DFT results

We ran r²SCAN on AuCu5AgIn2 in Cm and found that its density of states within about 0.4 eV of the Fermi level is 0.280 states/eV per atom, its shear modulus (Hill average) is 30.61 GPa, its Young's modulus (Hill average) is 84.88 GPa, its energy of mixing from AuAg6In2 and AuCu6In2 in the C2/m structure is 29.37 meV/atom, its Poisson's ratio (Hill average) is 0.386 and its longitudinal speed of sound in a polycrystal is 3.961 km/s.
When a Ta2MnFe(110) slab in P4/mmm (4.3 Å thick) is calculated with PBEsol+SOC, the calculated band gap is 0.00 eV.
We ran r2SCAN+SOC on a TaNbC2(001) slab in I4_1/amd (6.7 Å thick) and found that its calculated band gap is 0.00 eV.
We ran DFT-LDA on In replacing Zn (InZn) in HfCuZn in P31m (1 of 9 replaced) and found that its density of states within about 0.4 eV of the Fermi level is 0.606 states/eV per atom.
Experimentally, BaGe2 (Pnma) has a band gap of 1.0 eV (orthorhombic). We ran HSE on BaGe2 in Pnma and found that its calculated widest gap near the Fermi level is 0.974 eV and its calculated gap between filled and empty levels is 0.974 eV.
We ran BLYP on the (101) surface of Sr2CaAu2 in P4/mbm (11.8 Å film) and found that its work function is 1.44 eV.
We ran r2SCAN+SOC on a neutral Au vacancy (site 4 of 4) in Au8Cu3 in C2/m (33-atom cell, Cu-rich) (remark: doubtful: it includes the strain energy of another functional's geometry) and found that its defect formation energy is 0.70 eV.
We ran MACE-MPA-0 (machine-learned potential) on NiPt3Pd8Tl4 in I4/mmm and found that its bulk modulus is 129 GPa.
We ran HSE on In replacing Sc (In_Sc) in scheelite-type scandium vanadate in I4_1/a (1 of 4 replaced) and found that its substitution energy is 5.63 eV.
When Ga substituting for Cd in Pb3CdS2Te2 in Pm (1 in 4) is calculated with GGA-PBEsol, the substitution energy is 0.49 eV.
We ran MACE-MPA-0+D3(BJ) (machine-learned potential) on Ti5Pt5Ge3Si2 in R3m and found that its shear modulus (Hill average) is 58.17 GPa, its Young's modulus (Hill average) is 157.9 GPa, its elastic constant C11 is 265.4 GPa, its elastic constant C12 is 146.7 GPa, its elastic constant C13 is 139.1 GPa and its elastic constant C33 is 276.7 GPa.
When the (100) surface of V5Au in Cmmm (4.4 Å film) is calculated with r2SCAN+SOC (remark: doubtful: it includes the strain energy of another functional's geometry), the surface energy is 2.42 J/m2.
Experiment gives bulk BP (sphalerite) a band gap of 2.1 eV (298 K, approximate). When a wurtzite boron phosphide(10-10) slab (13.8 Å thick) is calculated with r²SCAN, the calculated band gap is 0.67 eV.
When BeZn2SSe2 in Imm2 is calculated with GGA-PBEsol (remark: without LO-TO splitting), the top optical phonon is 525 cm-1.
When Ti2FePtSb2 in I-42d is calculated with GGA-PBEsol, the elastic constant C33 is 247.7 GPa, the elastic constant C44 is 67.84 GPa, the Poisson's ratio (Hill average) is 0.316, the longitudinal speed of sound in a polycrystal is 5.184 km/s, the transverse speed of sound in a polycrystal is 2.690 km/s and the elastic Debye temperature is 342.2 K.
We ran r²SCAN on V12GeAs3 in Fm-3 and found that its energy of formation is -0.49 eV/atom.
When Ga2GeTe in I-42d is calculated with HSE, the energy of formation is -0.25 eV/atom.
When an InAlPSb(11-20) slab in P3m1 (6.4 Å thick) is calculated with HSE06@PBE, the calculated band gap is 1.40 eV.
When a Be2Re(10-10) slab in P6_3/mmc (11.3 Å thick) is calculated with PET-OMat-S (machine-learned potential), the surface energy is 3.54 J/m2.
We ran HSE on MgRhPdZn in F-43m (remark: doubtful: it includes the strain energy of another functional's geometry) and found that its energy of formation is -0.74 eV/atom.
We ran BLYP on ScRu3Sn2 in P-3m1 and found that its density of states within about 0.4 eV of the Fermi level is 0.487 states/eV per atom.
When a MnPdS2(10-10) slab in R-3m (5.4 Å thick) is calculated with vdW-DF-C09, the work function is 5.49 eV.
When a ZrNbO4(001) slab in C2/m (6.4 Å thick) is calculated with HSE (remark: doubtful: it includes the strain energy of another functional's geometry), the surface energy is 1.06 J/m2.
When a slab cut parallel to the (10-10) plane of BaSr (thickness ≈ 11 Å) is calculated with rMS-RPBEl, the work function is 2.33 eV.
When a neutral B monovacancy (VB) in SrYBS4 in P2_1/m (28-site supercell, all Δμ = 0 relative to the elemental phases) is calculated with r2SCAN+D3(BJ)-ATM, the defect formation energy is 3.75 eV.
We ran HSE on Cd substituting for Al (next to 3 Al, 2 Ni and 3 Pt) in PtNi3Cu2Al4 in P3m1 (1 in 16) and found that its density of states within about 0.4 eV of the Fermi level is 0.354 states/eV per atom.
When a Ti4AuAsN2(11-20) slab in P-6m2 (6.1 Å thick) is calculated with rev-vdW-DF2, the work function is 3.79 eV.
We ran HSE06@PBE on a neutral Te-on-Se antisite (TeSe) (site 4 of 8) in a sheet of Mo5Se8Te2 (30-atom simulation cell) (remark: doubtful) and found that its ionization energy is 5.18 eV.
When a slab cut parallel to the (110) plane of TiV5 (~14 Å slab cut parallel to {211} of the cubic parent structure, with Nb occupying the outermost V sites) is calculated with DFT-LDA, the density of states within about 0.2 eV of the Fermi level is 1.443 states/eV per atom.
When a neutral O interstitial defect (O_i) in NaRaIrH6 in F-43m (36-site supercell, all Δμ = 0 relative to the elemental phases) is calculated with r2SCAN+rVV10 (remark: doubtful), the defect formation energy is 2.27 eV.
When In replacing Ca (InCa) in CaMnF5 in C2/c (1 of 4 replaced) is calculated with r²SCAN (remark: not the ground state), the lattice constant a is 8.918 Å, the lattice constant b is 6.549 Å, the lattice constant c is 7.612 Å, the mean distance from the doped site to its 7 nearest neighbours is 2.157 Å and the change in volume per atom is -0.783 %.
We ran GGA-PBEsol on SrScAgSSe2 in Cmcm and found that its lattice constant a is 3.995 Å, its lattice constant b is 13.26 Å and its lattice constant c is 9.997 Å.